Compound & Space group & Case & Theory & Remark & Result \\
\hline
Sb₂Se₂Te & R3m, no. 160 & uniaxial [11̄00] strain of +2.4%, laterally clamped & rVV10 & without LO-TO splitting & highest zone-center phonon frequency 173 cm-1 \\
Sr₂PCl & R3̄m, no. 166 & using the Ba₂PCl cell parameters & HSE06@PBE & - & calculated band gap 2.28 eV \\
GaO & Immm, no. 71 & (001) in-plane biaxial strain of +3% & PBEsol & - & longest distance from O to its first shell of neighbours 2.143 Å; strain normal to the (001) plane -1.674 % \\
ZnAgAl & P6̄m2, no. 187 & - & AM05 & doubtful & mean Fermi velocity 8.411 10⁵ m/s \\